- ZnO (No. 186), WZ, uniaxial strain ⊥ (11-20), laterally clamped: r2SCAN distance between the Zn-O neighbours that the load stretches most (at 0% tensile strain) 1.973 Å, distance between the Zn-O neighbours that the load stretches most (at 1.2% tensile strain) 1.981 Å, distance between the Zn-O neighbours that the load stretches most (at 3% tensile strain) 1.995 Å, distance between the Zn-O neighbours that the load stretches most (at 6% tensile strain) 2.021 Å, distance between the Zn-O neighbours that the load stretches most (at 9% tensile strain) 2.051 Å, distance between the Zn-O neighbours that the load stretches most (at 12% tensile strain) 2.086 Å